Relaxed structures from a DFT study of the reaction OH* + EtOH → OEt* + H2O (surface group's replacement) on hydroxylated β-Ga2O3(010), with 5.8 terminal OH and 5.8 bridging OH per nm²

They can include metastable forms and reference structures, such as a clean host or a free molecule. Learned potentials proposed many of the starting structures, and made any amorphous part.

A slab (C2Ga48H38O89), relaxed in r2SCAN+rVV10 with the first 64 atoms held:
177
Lattice="11.595 0 0 -2.9132 11.8541 0 0 0 27.5" pbc="T T F"
H 0.086 2.013 6
H 5.876 2.017 6.003
H 3.481 5.823 6.08
H 9.279 5.826 6.08
H 0.776 6.104 6.14
H 6.575 6.106 6.142
H 3.143 9.469 6.338
H 8.938 9.467 6.337
O 2.661 6.245 6.365
O 8.458 6.245 6.366
O -0.102 5.953 6.536
O 5.697 5.956 6.537
O 2.764 10.25 6.752
O 8.56 10.249 6.751
O -0.211 1.915 6.909
O 5.583 1.913 6.912
H -0.789 7.461 7.334
H 5.008 7.463 7.335
H 4.661 0.448 7.402
H 10.461 0.448 7.402
H -1.98 11.414 7.382
H 3.818 11.414 7.382
H 4.384 3.201 7.571
H 10.173 3.206 7.567
Ga 0.117 4.928 8.009
Ga 5.914 4.929 8.009
Ga 2.827 6.977 7.999
Ga 8.624 6.977 8
O 1.466 0.061 8.066
O 7.263 0.061 8.067
O -1.32 7.886 8.054
O 4.477 7.888 8.054
O 1.3 11.826 8.139
O 7.098 11.827 8.137
O 1.547 3.789 8.156
O 7.344 3.789 8.156
O 4.306 3.982 8.152
O 10.102 3.982 8.155
O 1.374 8.075 8.207
O 7.172 8.075 8.207
Ga 1.709 9.922 8.244
Ga 7.506 9.922 8.243
Ga 1.116 1.959 8.26
Ga 6.912 1.959 8.261
Ga 2.921 4.041 9.534
Ga 8.717 4.042 9.535
Ga 4.236 1.048 9.645
Ga 10.034 1.049 9.644
O 2.686 2.036 9.598
O 8.483 2.036 9.598
O 0.06 5.902 9.586
O 5.857 5.903 9.587
O 2.857 5.961 9.554
O 8.654 5.961 9.555
Ga -0.029 7.827 9.558
Ga 5.768 7.827 9.558
O 0.17 9.835 9.603
O 5.967 9.835 9.604
Ga -1.381 10.825 9.586
Ga 4.416 10.825 9.586
O 2.834 9.941 9.747
O 8.632 9.941 9.747
O 0.026 1.931 9.768
O 5.823 1.93 9.769
O 4.15 3.981 11.048
O 9.95 3.975 11.045
O -1.291 7.883 11.041
O 1.541 3.848 11.132
O 7.34 3.851 11.127
Ga -0.036 4.838 11.067
Ga 5.762 4.842 11.072
Ga 2.903 7 11.077
Ga 8.694 7.009 11.068
O 4.51 7.877 11.052
O 1.333 8.013 11.141
O 7.127 8.014 11.145
O 4.277 0.045 11.187
O 10.07 0.045 11.183
Ga 1.331 1.867 11.217
Ga 7.125 1.871 11.216
Ga 1.553 9.99 11.214
Ga 7.344 9.987 11.211
O -1.401 11.811 11.159
O 4.391 11.815 11.156
Ga 2.981 4.044 12.561
Ga 8.777 4.045 12.554
O 0.05 5.903 12.568
O 5.858 5.899 12.575
O 2.82 5.964 12.599
O 8.625 5.961 12.584
Ga -0.118 7.818 12.564
Ga 5.664 7.816 12.602
O 5.884 9.803 12.64
Ga 4.35 1.066 12.727
Ga 10.145 1.071 12.717
O 0.169 1.919 12.737
O 5.959 1.936 12.732
O 2.771 2.055 12.654
O 8.567 2.063 12.652
O 0.093 9.799 12.652
Ga -1.481 10.809 12.714
Ga 4.318 10.816 12.713
O 2.71 9.934 12.753
O 8.498 9.946 12.752
O 4.284 3.99 14.001
O 10.086 3.996 13.995
O -1.399 7.852 14.025
Ga 0.078 4.886 14.081
Ga 5.862 4.897 14.096
Ga 8.609 6.967 14.117
O 4.438 7.816 14.08
O 4.259 0.033 14.249
O 10.053 0.044 14.239
Ga 7.19 1.911 14.246
O 1.627 3.897 14.157
O 7.428 3.915 14.16
Ga 2.841 6.958 14.153
O 1.269 7.944 14.179
O 7.066 7.956 14.178
Ga 1.443 9.957 14.234
Ga 7.203 9.968 14.216
Ga 1.404 1.893 14.25
O -1.448 11.822 14.271
O 4.336 11.85 14.25
Ga 3.195 3.992 15.512
Ga 8.994 3.994 15.5
Ga -0.269 7.84 15.527
O 5.791 9.733 15.53
O 0.018 1.968 15.649
O 5.81 1.972 15.643
O 2.763 2.159 15.635
O 8.558 2.17 15.634
O 0.088 5.936 15.605
O 5.862 5.901 15.64
O 8.656 5.882 15.647
O 0.039 9.697 15.584
O 2.831 5.862 15.674
Ga 5.582 7.838 15.668
Ga 4.2 1.032 15.809
Ga 9.993 1.046 15.792
O 2.714 9.921 15.777
O 8.482 9.949 15.79
Ga -1.41 10.786 15.807
Ga 4.367 10.824 15.794
H 5.742 2.749 16.229
H -0.055 2.759 16.215
H -0.373 5.465 16.337
H 3.378 6.409 16.343
H 5.407 5.394 16.354
H 9.106 6.373 16.378
H 7.966 10.518 16.435
H 2.176 10.385 16.47
H 7.778 8.517 16.723
O 4.5 4.007 16.892
O 10.303 4.039 16.87
O -1.312 7.566 17.034
O 4.232 7.565 16.958
H 3.637 8.321 17.026
O 7.102 7.929 17.125
O 4.421 0.004 17.28
O 7.296 11.852 17.257
O 4.573 11.554 17.432
O -1.242 11.494 17.458
H -1.456 8.337 17.588
H 6.406 11.704 17.631
H 6.68 0.133 17.736
H 0.896 0.155 17.708
H 0.627 11.693 17.664
H 4.175 3.968 17.794
H 9.992 3.964 17.776
H 6.109 9.406 18.207
C 6.722 8.52 18.396
H 8.545 9.636 18.726
H 6.097 7.773 18.881
C 7.947 8.859 19.21
H 8.567 7.974 19.37
H 7.645 9.248 20.184

A slab (C2Ga48H38O89), relaxed in r2SCAN+rVV10 with the first 64 atoms held:
177
Lattice="11.595 0 0 -2.9132 11.8541 0 0 0 27.5" pbc="T T F"
H 0.086 2.013 6
H 5.876 2.017 6.003
H 3.481 5.823 6.08
H 9.279 5.826 6.08
H 0.776 6.104 6.14
H 6.575 6.106 6.142
H 3.143 9.469 6.338
H 8.938 9.467 6.337
O 2.661 6.245 6.365
O 8.458 6.245 6.366
O -0.102 5.953 6.536
O 5.697 5.956 6.537
O 2.764 10.25 6.752
O 8.56 10.249 6.751
O -0.211 1.915 6.909
O 5.583 1.913 6.912
H -0.789 7.461 7.334
H 5.008 7.463 7.335
H 4.661 0.448 7.402
H 10.461 0.448 7.402
H -1.98 11.414 7.382
H 3.818 11.414 7.382
H 4.384 3.201 7.571
H 10.173 3.206 7.567
Ga 0.117 4.928 8.009
Ga 5.914 4.929 8.009
Ga 2.827 6.977 7.999
Ga 8.624 6.977 8
O 1.466 0.061 8.066
O 7.263 0.061 8.067
O -1.32 7.886 8.054
O 4.477 7.888 8.054
O 1.3 11.826 8.139
O 7.098 11.827 8.137
O 1.547 3.789 8.156
O 7.344 3.789 8.156
O 4.306 3.982 8.152
O 10.102 3.982 8.155
O 1.374 8.075 8.207
O 7.172 8.075 8.207
Ga 1.709 9.922 8.244
Ga 7.506 9.922 8.243
Ga 1.116 1.959 8.26
Ga 6.912 1.959 8.261
Ga 2.921 4.041 9.534
Ga 8.717 4.042 9.535
Ga 4.236 1.048 9.645
Ga 10.034 1.049 9.644
O 2.686 2.036 9.598
O 8.483 2.036 9.598
O 0.06 5.902 9.586
O 5.857 5.903 9.587
O 2.857 5.961 9.554
O 8.654 5.961 9.555
Ga -0.029 7.827 9.558
Ga 5.768 7.827 9.558
O 0.17 9.835 9.603
O 5.967 9.835 9.604
Ga -1.381 10.825 9.586
Ga 4.416 10.825 9.586
O 2.834 9.941 9.747
O 8.632 9.941 9.747
O 0.026 1.931 9.768
O 5.823 1.93 9.769
O 4.153 3.975 11.045
O 9.946 3.981 11.049
O 4.507 7.883 11.042
O 7.339 3.849 11.132
O 1.542 3.851 11.127
Ga -0.036 4.842 11.072
Ga 5.762 4.839 11.068
Ga 2.897 7.009 11.066
Ga 8.701 7.001 11.078
O -1.287 7.875 11.052
O 1.33 8.014 11.144
O 7.131 8.014 11.142
O 4.272 0.045 11.184
O 10.074 0.045 11.186
Ga 1.327 1.871 11.215
Ga 7.129 1.867 11.218
Ga 1.547 9.987 11.211
Ga 7.349 9.99 11.214
O -1.406 11.815 11.156
O 4.396 11.811 11.16
Ga 2.979 4.044 12.553
Ga 8.778 4.044 12.562
O 0.059 5.899 12.575
O 5.846 5.903 12.57
O 2.828 5.96 12.583
O 8.618 5.964 12.6
Ga -0.133 7.816 12.601
Ga 5.68 7.818 12.564
O 0.086 9.804 12.638
Ga 4.347 1.072 12.717
Ga 10.147 1.067 12.726
O 0.161 1.937 12.731
O 5.967 1.92 12.738
O 2.769 2.063 12.651
O 8.568 2.056 12.656
O 5.89 9.799 12.652
Ga -1.481 10.816 12.712
Ga 4.317 10.81 12.716
O 2.701 9.946 12.752
O 8.507 9.934 12.752
O 4.288 3.995 13.995
O 10.08 3.991 14.002
O 4.398 7.852 14.026
Ga 0.064 4.897 14.097
Ga 5.874 4.888 14.085
Ga 2.811 6.967 14.114
O -1.359 7.817 14.079
O 4.255 0.046 14.239
O 10.057 0.033 14.247
Ga 1.391 1.911 14.246
O 1.629 3.913 14.161
O 7.423 3.899 14.16
Ga 8.639 6.959 14.153
O 7.066 7.943 14.179
O 1.269 7.956 14.174
Ga 1.404 9.971 14.213
Ga 7.241 9.957 14.233
O -1.463 11.85 14.25
Ga 7.199 1.893 14.253
O 4.348 11.822 14.273
Ga 3.196 3.99 15.501
Ga 8.99 3.992 15.513
Ga 5.526 7.842 15.529
O -0.006 9.735 15.527
O 0.01 1.972 15.643
O 5.812 1.969 15.649
O 2.759 2.167 15.635
O 8.56 2.159 15.636
O 0.061 5.902 15.641
O 2.859 5.878 15.642
O 5.881 5.938 15.61
O 5.837 9.698 15.581
O 8.629 5.864 15.675
Ga -0.213 7.841 15.665
Ga 4.194 1.043 15.794
Ga 9.996 1.031 15.807
O 2.684 9.949 15.79
O 8.511 9.921 15.777
Ga -1.43 10.825 15.795
Ga 4.387 10.786 15.809
H -0.063 2.753 16.223
H 5.742 2.757 16.218
H 5.418 5.467 16.34
H 9.175 6.407 16.343
H -0.39 5.396 16.357
H 3.283 6.371 16.383
H 2.169 10.522 16.437
H 7.974 10.385 16.47
H 1.995 8.533 16.653
O 4.5 4.038 16.874
O 10.294 4.01 16.893
O -1.562 7.585 16.958
O 4.481 7.585 17.039
H 9.429 8.336 16.994
O 1.346 7.926 17.072
O 10.216 0.003 17.279
O 1.505 11.843 17.254
O -1.222 11.552 17.432
O 4.557 11.488 17.461
H 4.383 8.357 17.604
H 0.619 11.681 17.631
H 0.887 0.134 17.737
H 6.678 0.114 17.729
H 6.423 11.693 17.664
H 9.972 3.925 17.794
H 4.189 3.958 17.779
H 0.215 9.164 18.306
C 1.046 8.46 18.39
H 1.931 9.007 18.729
H -0.157 6.779 18.929
C 0.714 7.314 19.309
H 1.557 6.626 19.388
H 0.478 7.693 20.304

A slab (C2Ga48H38O89), relaxed in r2SCAN+rVV10 with the first 64 atoms held:
177
Lattice="11.595 0 0 -2.9132 11.8541 0 0 0 27.5" pbc="T T F"
H 0.086 2.013 6
H 5.876 2.017 6.003
H 3.481 5.823 6.08
H 9.279 5.826 6.08
H 0.776 6.104 6.14
H 6.575 6.106 6.142
H 3.143 9.469 6.338
H 8.938 9.467 6.337
O 2.661 6.245 6.365
O 8.458 6.245 6.366
O -0.102 5.953 6.536
O 5.697 5.956 6.537
O 2.764 10.25 6.752
O 8.56 10.249 6.751
O -0.211 1.915 6.909
O 5.583 1.913 6.912
H -0.789 7.461 7.334
H 5.008 7.463 7.335
H 4.661 0.448 7.402
H 10.461 0.448 7.402
H -1.98 11.414 7.382
H 3.818 11.414 7.382
H 4.384 3.201 7.571
H 10.173 3.206 7.567
Ga 0.117 4.928 8.009
Ga 5.914 4.929 8.009
Ga 2.827 6.977 7.999
Ga 8.624 6.977 8
O 1.466 0.061 8.066
O 7.263 0.061 8.067
O -1.32 7.886 8.054
O 4.477 7.888 8.054
O 1.3 11.826 8.139
O 7.098 11.827 8.137
O 1.547 3.789 8.156
O 7.344 3.789 8.156
O 4.306 3.982 8.152
O 10.102 3.982 8.155
O 1.374 8.075 8.207
O 7.172 8.075 8.207
Ga 1.709 9.922 8.244
Ga 7.506 9.922 8.243
Ga 1.116 1.959 8.26
Ga 6.912 1.959 8.261
Ga 2.921 4.041 9.534
Ga 8.717 4.042 9.535
Ga 4.236 1.048 9.645
Ga 10.034 1.049 9.644
O 2.686 2.036 9.598
O 8.483 2.036 9.598
O 0.06 5.902 9.586
O 5.857 5.903 9.587
O 2.857 5.961 9.554
O 8.654 5.961 9.555
Ga -0.029 7.827 9.558
Ga 5.768 7.827 9.558
O 0.17 9.835 9.603
O 5.967 9.835 9.604
Ga -1.381 10.825 9.586
Ga 4.416 10.825 9.586
O 2.834 9.941 9.747
O 8.632 9.941 9.747
O 0.026 1.931 9.768
O 5.823 1.93 9.769
O 4.153 3.973 11.044
O 4.508 7.883 11.042
O 1.542 3.852 11.125
O 7.341 3.853 11.137
O 9.947 3.988 11.055
Ga 5.762 4.839 11.069
Ga -0.035 4.85 11.082
Ga 2.899 7.009 11.066
Ga 8.7 7 11.077
O -1.283 7.869 11.061
O 1.331 8.01 11.145
O 7.127 8.011 11.136
O 4.274 0.042 11.182
O 10.073 0.046 11.183
Ga 1.329 1.873 11.209
Ga 7.129 1.874 11.22
Ga 1.547 9.982 11.213
Ga 7.343 9.989 11.204
O -1.407 11.817 11.15
O 4.394 11.815 11.158
O 2.771 2.055 12.642
Ga 2.978 4.044 12.551
Ga 8.786 4.054 12.577
O 0.059 5.889 12.6
O 5.84 5.898 12.574
O 2.834 5.961 12.582
O 8.622 5.974 12.606
Ga -0.129 7.806 12.614
Ga 5.678 7.816 12.566
O 0.089 9.795 12.639
O 5.883 9.808 12.642
Ga 4.357 1.072 12.712
Ga 10.141 1.074 12.716
O 0.158 1.942 12.732
O 5.975 1.921 12.745
O 8.567 2.064 12.653
O 8.505 9.925 12.733
Ga -1.481 10.803 12.694
Ga 4.31 10.818 12.716
O 2.7 9.945 12.756
O 4.294 3.975 13.991
O 10.076 3.981 14.025
O 4.39 7.865 14.029
O 1.64 3.901 14.143
Ga 0.066 4.874 14.127
Ga 5.872 4.883 14.09
Ga 2.81 6.971 14.111
Ga 8.632 7.001 14.142
O -1.349 7.829 14.106
O 7.039 7.95 14.149
O 4.271 0.044 14.234
O 10.062 0.046 14.236
Ga 1.403 1.892 14.214
O 7.424 3.9 14.184
O 1.267 7.955 14.178
Ga 1.403 9.97 14.218
Ga 7.22 9.969 14.202
O -1.44 11.825 14.23
Ga 7.226 1.898 14.26
O 4.356 11.828 14.274
Ga 3.188 3.973 15.487
Ga 5.526 7.851 15.526
O 2.76 2.148 15.622
O 8.614 2.162 15.628
Ga 8.978 4.023 15.55
O 2.868 5.86 15.621
O 5.858 5.944 15.607
O 8.599 5.917 15.647
O 0.016 9.732 15.556
O 5.841 9.71 15.58
O 5.84 1.95 15.674
O 0.091 1.974 15.726
O 0.059 5.864 15.678
Ga -0.199 7.826 15.681
O 8.506 9.882 15.685
Ga 4.207 1.044 15.781
Ga 10.045 1.033 15.803
O 2.687 9.974 15.805
Ga -1.45 10.771 15.769
Ga 4.395 10.8 15.815
H 5.75 2.753 16.222
H -0.488 5.37 16.349
H 5.411 5.479 16.348
H 9.105 6.435 16.343
H 0.658 1.609 16.436
H 3.261 6.347 16.374
H 7.971 10.194 16.442
H 2.161 10.538 16.445
H 2.055 8.586 16.732
O 4.482 4.021 16.87
O -1.556 7.68 16.973
O 1.436 7.87 16.999
O 10.021 4.29 17.067
O 4.499 7.63 17.056
O 4.36 0.008 17.263
O 10.227 0.045 17.309
O -1.421 11.79 17.28
H 10.431 3.486 17.398
O 4.577 11.498 17.469
H 4.499 8.399 17.633
H 0.558 11.703 17.622
H 6.748 0.209 17.712
H -2.273 11.712 17.737
H 6.421 11.748 17.672
H 4.178 3.867 17.768
H -1.254 7.374 17.831
C 1.404 7.718 18.425
H 0.731 6.879 18.614
H 2.405 7.416 18.75
H -0.033 9.292 18.763
H 1.652 9.798 18.942
C 0.95 8.981 19.123
H 0.894 8.816 20.2

A slab (C2Ga48H38O89), relaxed in r2SCAN+rVV10 with the first 64 atoms held:
177
Lattice="11.595 0 0 -2.9132 11.8541 0 0 0 27.5" pbc="T T F"
H 0.086 2.013 6
H 5.876 2.017 6.003
H 3.481 5.823 6.08
H 9.279 5.826 6.08
H 0.776 6.104 6.14
H 6.575 6.106 6.142
H 3.143 9.469 6.338
H 8.938 9.467 6.337
O 2.661 6.245 6.366
O 8.458 6.245 6.366
O -0.102 5.953 6.536
O 5.697 5.956 6.538
O 2.764 10.25 6.752
O 8.56 10.249 6.75
O -0.211 1.915 6.909
O 5.583 1.913 6.912
H -0.789 7.461 7.334
H 5.008 7.463 7.335
H 4.661 0.448 7.402
H 10.461 0.448 7.402
H -1.98 11.414 7.382
H 3.818 11.414 7.382
H 4.384 3.201 7.571
H 10.173 3.206 7.567
Ga 0.117 4.928 8.009
Ga 5.914 4.929 8.009
Ga 2.827 6.977 7.999
Ga 8.624 6.977 8
O 1.466 0.061 8.066
O 7.262 0.062 8.067
O -1.32 7.886 8.054
O 4.476 7.888 8.054
O 1.3 11.826 8.138
O 7.098 11.827 8.137
O 1.547 3.789 8.156
O 7.344 3.789 8.156
O 4.306 3.982 8.152
O 10.102 3.982 8.155
O 1.374 8.075 8.206
O 7.172 8.075 8.206
Ga 1.709 9.922 8.244
Ga 7.506 9.922 8.244
Ga 1.116 1.959 8.26
Ga 6.912 1.959 8.261
Ga 2.921 4.041 9.534
Ga 8.717 4.042 9.535
Ga 4.236 1.048 9.644
Ga 10.034 1.049 9.644
O 2.686 2.036 9.598
O 8.483 2.036 9.598
O 0.06 5.902 9.586
O 5.857 5.903 9.587
O 2.857 5.961 9.554
O 8.654 5.961 9.554
Ga -0.03 7.827 9.558
Ga 5.768 7.827 9.558
O 0.17 9.834 9.603
O 5.967 9.835 9.604
Ga -1.381 10.825 9.586
Ga 4.416 10.825 9.586
O 2.834 9.941 9.747
O 8.632 9.941 9.747
O 0.026 1.931 9.768
O 5.823 1.93 9.769
O 4.149 3.982 11.05
O -1.292 7.883 11.039
O 4.504 7.879 11.041
O 7.342 3.85 11.134
O 1.539 3.851 11.133
O 9.944 3.982 11.06
Ga -0.04 4.842 11.074
Ga 5.765 4.837 11.072
Ga 2.895 7.007 11.066
Ga 8.698 7.002 11.072
O 1.328 8.017 11.137
O 7.126 8.008 11.138
O 10.076 0.042 11.184
O 4.273 0.052 11.191
Ga 1.328 1.872 11.22
Ga 7.13 1.873 11.216
Ga 1.546 9.996 11.211
Ga 7.347 9.986 11.211
O -1.406 11.816 11.156
O 4.399 11.813 11.155
O 8.578 2.055 12.648
Ga 8.785 4.048 12.591
Ga 2.976 4.05 12.56
O 0.037 5.902 12.579
O 5.842 5.893 12.581
O 2.806 5.967 12.584
O 8.613 5.968 12.592
Ga -0.124 7.823 12.565
Ga 5.672 7.808 12.563
O 0.094 9.812 12.645
O 5.893 9.786 12.647
Ga 4.354 1.072 12.734
Ga 10.154 1.06 12.724
O 0.168 1.931 12.743
O 5.973 1.926 12.739
O 2.773 2.067 12.658
O 2.708 9.942 12.742
O 8.51 9.917 12.741
Ga -1.483 10.809 12.708
Ga 4.326 10.801 12.702
O 4.263 4.025 14.014
O 4.389 7.841 14.023
O -1.411 7.873 14.019
O 10.042 4.026 14.062
Ga 0.04 4.891 14.103
Ga 5.871 4.868 14.096
Ga 2.789 6.979 14.116
Ga 8.613 6.961 14.134
O 1.24 7.966 14.146
O 10.083 0.002 14.228
Ga 7.24 1.882 14.232
O 1.61 3.917 14.18
O 7.434 3.911 14.164
O 7.04 7.929 14.18
Ga 7.249 9.94 14.231
Ga 1.445 9.978 14.226
O 4.373 11.812 14.25
O 4.282 0.054 14.269
Ga 1.408 1.896 14.257
O -1.432 11.827 14.255
Ga 3.154 4.014 15.511
Ga 5.507 7.837 15.529
Ga -0.289 7.866 15.525
O 5.839 2.016 15.602
O 8.617 2.111 15.581
O 2.785 2.168 15.619
Ga 8.923 3.992 15.615
O 0.108 5.978 15.606
O 0.06 9.712 15.592
O 5.846 9.69 15.594
O 0.046 1.94 15.66
O 2.824 5.933 15.658
O 5.875 5.903 15.657
O 8.672 5.943 15.69
O 2.751 9.883 15.733
O 8.553 9.896 15.747
Ga 10.037 0.993 15.788
Ga 4.237 1.075 15.824
Ga -1.391 10.813 15.804
Ga 4.401 10.802 15.8
H -0.099 2.768 16.169
H 6.052 2.651 16.302
H 5.264 5.447 16.296
H -0.344 5.477 16.327
H 3.354 6.43 16.342
H 9.221 6.459 16.352
H 2.215 10.285 16.453
H 8.017 10.307 16.466
O 10.415 4.028 16.823
O 4.354 4.126 16.955
O 4.469 7.525 17.042
O -1.33 7.555 17.038
O 7.437 3.961 17.146
O 4.481 0.07 17.309
H 7.039 4.839 17.251
O 7.301 11.844 17.284
H -1.743 8.344 17.401
H 4.082 8.321 17.419
O -1.201 11.544 17.438
O 4.502 11.563 17.433
H 0.925 0.18 17.702
H 0.688 11.749 17.691
H 6.421 11.676 17.661
H 3.62 11.846 17.716
H 10.223 3.974 17.761
H 3.938 4.347 17.793
H 8.229 2.399 18.147
C 7.714 3.321 18.419
H 5.783 2.378 18.629
H 8.389 3.964 18.996
C 6.452 3.03 19.192
H 5.918 3.949 19.44
H 6.715 2.528 20.124

A slab (C2Ga48H36O88), relaxed in r2SCAN+rVV10 with the first 64 atoms held:
174
Lattice="11.595 0 0 -2.9132 11.8541 0 0 0 27.5" pbc="T T F"
H 0.086 2.013 6
H 5.876 2.017 6.003
H 3.481 5.823 6.08
H 9.279 5.826 6.08
H 0.776 6.104 6.14
H 6.575 6.106 6.142
H 3.143 9.469 6.338
H 8.938 9.467 6.337
O 2.661 6.245 6.365
O 8.458 6.245 6.366
O -0.102 5.953 6.536
O 5.697 5.956 6.537
O 2.764 10.25 6.752
O 8.56 10.249 6.751
O -0.211 1.915 6.909
O 5.583 1.913 6.912
H -0.789 7.461 7.334
H 5.008 7.463 7.335
H 4.661 0.448 7.402
H 10.461 0.448 7.402
H -1.98 11.414 7.382
H 3.818 11.414 7.382
H 4.384 3.201 7.571
H 10.173 3.206 7.567
Ga 0.117 4.928 8.009
Ga 5.914 4.929 8.009
Ga 2.827 6.977 7.999
Ga 8.624 6.977 8
O 1.466 0.061 8.066
O 7.263 0.061 8.067
O -1.32 7.886 8.054
O 4.477 7.888 8.054
O 1.3 11.826 8.139
O 7.098 11.827 8.137
O 1.547 3.789 8.156
O 7.344 3.789 8.156
O 4.306 3.982 8.152
O 10.102 3.982 8.155
O 1.374 8.075 8.207
O 7.172 8.075 8.207
Ga 1.709 9.922 8.244
Ga 7.506 9.922 8.243
Ga 1.116 1.959 8.26
Ga 6.912 1.959 8.261
Ga 2.921 4.041 9.534
Ga 8.717 4.042 9.535
Ga 4.236 1.048 9.645
Ga 10.034 1.049 9.644
O 2.686 2.036 9.598
O 8.483 2.036 9.598
O 0.06 5.902 9.586
O 5.857 5.903 9.587
O 2.857 5.961 9.554
O 8.654 5.961 9.555
Ga -0.029 7.827 9.558
Ga 5.768 7.827 9.558
O 0.17 9.835 9.603
O 5.967 9.835 9.604
Ga -1.381 10.825 9.586
Ga 4.416 10.825 9.586
O 2.834 9.941 9.747
O 8.632 9.941 9.747
O 0.026 1.931 9.768
O 5.823 1.93 9.769
O 4.15 3.979 11.047
O 9.948 3.978 11.047
O -1.294 7.88 11.04
O 4.504 7.879 11.043
O 1.541 3.848 11.133
O 7.339 3.847 11.132
Ga -0.036 4.838 11.068
Ga 5.762 4.837 11.066
Ga 2.897 7.001 11.075
Ga 8.694 7.003 11.074
O 1.33 8.013 11.139
O 7.127 8.014 11.141
O 4.275 0.048 11.188
O 10.073 0.047 11.187
Ga 1.33 1.868 11.22
Ga 7.129 1.867 11.22
Ga 1.55 9.992 11.212
Ga 7.347 9.991 11.213
O -1.401 11.813 11.157
O 4.397 11.813 11.157
Ga 2.982 4.043 12.56
Ga 8.783 4.041 12.561
O 0.05 5.903 12.567
O 5.846 5.902 12.566
O 2.817 5.962 12.598
O 8.612 5.96 12.593
Ga -0.127 7.819 12.564
Ga 5.669 7.818 12.568
O 0.09 9.799 12.649
Ga 4.354 1.067 12.73
Ga 10.152 1.062 12.732
O 0.173 1.921 12.743
O 5.972 1.924 12.741
O 2.775 2.06 12.657
O 8.576 2.058 12.657
O 5.887 9.798 12.651
O 2.708 9.937 12.744
O 8.504 9.942 12.748
Ga -1.478 10.813 12.714
Ga 4.319 10.812 12.713
O 4.292 4.002 13.996
O 10.094 4.009 13.999
O -1.414 7.843 14.021
O 4.388 7.84 14.034
Ga 0.085 4.895 14.087
Ga 5.882 4.881 14.076
Ga 2.801 6.957 14.147
Ga 8.597 6.955 14.139
O 4.261 0.032 14.248
O 1.638 3.91 14.17
O 7.441 3.907 14.163
O 1.245 7.942 14.164
O 7.046 7.948 14.166
Ga 1.442 9.959 14.228
Ga 7.24 9.958 14.234
O 10.061 0.031 14.254
Ga 1.41 1.895 14.259
Ga 7.21 1.892 14.258
O -1.437 11.826 14.266
O 4.362 11.825 14.262
Ga 3.214 3.99 15.513
Ga 9.012 3.994 15.512
Ga -0.296 7.849 15.53
Ga 5.511 7.847 15.537
O 0.02 1.965 15.643
O 5.817 1.97 15.636
O 2.781 2.162 15.634
O 8.582 2.168 15.632
O 5.918 5.942 15.591
O 0.112 5.952 15.612
O 0.041 9.695 15.585
O 5.837 9.696 15.593
O 2.865 5.883 15.683
O 8.659 5.887 15.679
O 2.737 9.893 15.726
O 8.534 9.894 15.747
Ga 4.211 1.021 15.815
Ga 10.005 1.023 15.82
Ga -1.406 10.799 15.81
Ga 4.385 10.796 15.81
H -0.045 2.749 16.22
H 5.744 2.757 16.208
H -0.344 5.464 16.338
H 5.463 5.482 16.332
H 3.398 6.38 16.374
H 9.195 6.395 16.358
H 2.205 10.279 16.459
H 8.003 10.321 16.461
O 4.534 4.033 16.869
O 10.336 4.043 16.867
O -1.354 7.519 17.021
O 4.456 7.471 17.02
O 4.435 0.006 17.29
O 7.318 11.847 17.288
H -1.752 8.301 17.415
O -1.243 11.53 17.445
O 4.565 11.605 17.407
H 0.848 0.096 17.727
H 6.648 0.156 17.69
H 0.646 11.703 17.686
H 6.439 11.708 17.685
H 4.232 3.923 17.774
H 10.034 4.005 17.778
H 3.85 9.187 18.029
H 6.335 9.091 18.146
C 4.36 8.233 18.211
C 5.721 8.493 18.825
H 3.734 7.664 18.909
H 6.236 7.552 19.032
H 5.625 9.052 19.759
